Computed values

Q: What does optB88-vdW give for a neutral Ta-on-Nb antisite in VTaNbC3 (space group P3m1) (24-atom cell)?
A: The electronic DOS in a window of about ±0.4 eV centered on the Fermi energy is 0.406 states/eV per atom.

Task: estimate the PBEsol result for neutral O at an interstitial site (O_i) in SnSiGe2 (space group R3m) (supercell of 32 atoms).
Answer: electronic DOS in a window of about ±0.4 eV centered on the Fermi energy 0.083 states/eV per atom

Task: estimate the PBEsol result for a neutral vacancy on the Ti sublattice (VTi) (3-fold site) in Ti8C5 (space group R-3m) (supercell of 26 atoms).
Answer: electronic DOS in a window of about ±0.4 eV centered on the Fermi energy 0.603 states/eV per atom

Task: estimate the PBEsol result for Cu (space group Fm-3m).
Answer: electronic DOS in a window of about ±0.4 eV centered on the Fermi energy 0.300 states/eV per atom

Task: estimate the PBEsol result for Bi4SbAs3 (space group R3m).
Answer: electronic DOS in a window of about ±0.4 eV centered on the Fermi energy 0.162 states/eV per atom and ΔE_mix vs. R3m BiSb and R3m BiAs 22.21 meV per atom

Task: estimate the LDA result for neutral B at an interstitial site (B_i) in Al3Zr (space group C2/m) (supercell of 32 atoms).
Answer: electronic DOS in a window of about ±0.4 eV centered on the Fermi energy 0.310 states/eV per atom

Task: estimate the PBE result for a B substitutional on C (BC) in Si2CGe (space group Pmn21) (doped with 12.5% boron).
Answer: electronic DOS in a window of about ±0.4 eV centered on the Fermi energy 0.127 states/eV per atom

Task: estimate the SCAN result for theta-Al2Cu (space group I4/mcm).
Answer: electronic DOS in a window of about ±0.4 eV centered on the Fermi energy 0.331 states/eV per atom

Q: What does PBE give for a neutral Si vacancy (site 1 of 2) in CaZrCo4Si4 (space group C2/m) (30-atom cell)?
A: The electronic DOS in a window of about ±0.4 eV centered on the Fermi energy is 0.659 states/eV per atom.

Q: What does PBE give for a neutral vacancy on the Rh sublattice (VRh) in Al2CoRh (space group P4/mmm) (supercell of 32 atoms)?
A: The electronic DOS in a window of about ±0.4 eV centered on the Fermi energy is 0.394 states/eV per atom, the spin polarization ratio near the Fermi energy is 14.94 %, the total spin moment per cell is 2.403 Bohr magnetons and the largest single-site spin moment (m_max) is 0.412 Bohr magnetons.

Q: What does GFN1-xTB (tight binding) give for WNbS2Se2 (space group P-6m2) (remark: doubtful: it relaxed to a cell whose proportions differ from the given one's by over 8%)?
A: The electronic DOS in a window of about ±0.4 eV centered on the Fermi energy is 0.571 states/eV per atom.

Task: estimate the PBEsol result for a Ni substitutional on Fe (NiFe) (next to 4 Fe and 4 Mn) in Co2Fe3Mn3 (space group P-4m2) (doped with 16.7% nickel).
Answer: electronic DOS in a window of about ±0.4 eV centered on the Fermi energy 1.123 states/eV per atom, spin polarization ratio near the Fermi energy 20.51 %, total spin moment per cell 29.81 Bohr magnetons and largest single-site spin moment (m_max) 2.556 Bohr magnetons

Task: estimate the PW91 result for Ni2CoSi6 (space group Immm).
Answer: electronic DOS in a window of about ±0.4 eV centered on the Fermi energy 0.171 states/eV per atom

Q: What does r2SCAN give for Au substituting for Ag in Na3AgIn2 (space group Fd-3m) (1 in 4)?
A: The electronic DOS in a window of about ±0.4 eV centered on the Fermi energy is 0.330 states/eV per atom.

Task: estimate the r2SCAN result for a C substitutional on N (CN) (next to 4 Hf and 2 Zr) in ZrHf3N4 (space group Pm-3m) (substituted fraction x = 1/16).
Answer: electronic DOS in a window of about ±0.4 eV centered on the Fermi energy 0.289 states/eV per atom

Q: What does GFN1-xTB (tight binding) give for a neutral Ge vacancy (site 3 of 5) in SnSi4Ge5 (space group Cm) (30-atom cell)?
A: The electronic DOS in a window of about ±0.4 eV centered on the Fermi energy is 0.312 states/eV per atom.